Calculations on TlSr2RhNb2O9 (P-3m1, No. 164) with r²SCAN yield a shear modulus G of 99 GPa and a Young's modulus E of 252 GPa.
With r²SCAN, we obtain for Sc2HfC2Br (P6_3/mmc, No. 194) a shear modulus G of 88 GPa and a Young's modulus E of 212 GPa.